Computed values

We ran r2SCAN+rVV10 on LiNpCl₅ (No. 15) and found that its hole mass (at 11° from c) is 6.9 m_e, its hole mass (along b) is 7.4 m_e and its hole mass (at 11° from the normal to the bc plane) is 23 m_e.
We ran r2SCAN shifted to the HSE06 gap on BaYZn₃GaO₇ (No. 186) and found that its refractive index at 589 nm (across c) is 1.90 and its refractive index at 589 nm (along c) is 1.91.